Computed values

crystal; symmetry; theory; result
InAl4Te7; Pmn21, no. 31; r²SCAN+rVV10 shifted to the HSE06 gap; "refractive index at 589 nm for light polarized along a 2.54; refractive index at 589 nm for light polarized along b 2.60; refractive index nc at 589 nm 2.81"
Ir2NiGa; P4/mmm, no. 123; DFT (r2SCAN); theoretical energy band gap 0.0 eV